Calculated properties

Task: estimate the r2SCAN result for the (110) facet of B2 ScPt (11.5 Å film).
Answer: avg. NN distance r_NN 2.772 Å, distance between the top and bottom atomic planes of the slab 9.304 Å and minimum nearest-neighbour distance 2.672 Å

Task: estimate the r2SCAN result for a neutral Mg-on-Au antisite (site 1 of 2) in MgNiAu6 (P4/mmm) (32-atom cell).
Answer: mean radial displacement of the defect's first coordination shell (positive outward) -0.013 Å and displacement d_max of the most displaced host atom 0.107 Å

Q: What does HLE17 give for the (100) facet of UPb2 (Cmmm) (9.0 Å film) (remark: doubtful)?
A: The density of states N(E) averaged over approximately E_F ± 0.2 eV is 0.889 states/eV per atom, the spin polarisation in the vicinity of the Fermi level is 8.26 % and the highest spin magnetic moment among all atomic sites is 2.819 Bohr magnetons.

Task: estimate the r2SCAN+rVV10 result for Sb substituting for Pb (site 3 of 3) in Pb4Hf3TiO12 (Pm) (1 in 8).
Answer: total spin moment m_s of the cell 1 Bohr magnetons and highest spin magnetic moment among all atomic sites 0.553 Bohr magnetons

Task: estimate the optB88-vdW result for S(N) (site 2 of 2) in MgCN2 (Pnma) (1 in 16).
Answer: total spin moment m_s of the cell 1 Bohr magnetons and highest spin magnetic moment among all atomic sites 0.232 Bohr magnetons

Q: What does r2SCAN give for the (10-11) facet of PtPd3Cu3 (R-3) (11.0 Å film)?
A: The WF is 4.89 eV.

Q: What does r2SCAN give for the (11-20) facet of CuGePSe (R3m) (13.4 Å film)?
A: The specific surface energy is 0.57 J/m².

Task: estimate the optB88-vdW result for neutral S(i) in RbHS (Cmcm) (24-atom cell, from the pure elements) (remark: doubtful: it includes the strain energy of another functional's geometry).
Answer: defect formation energy 0.19 eV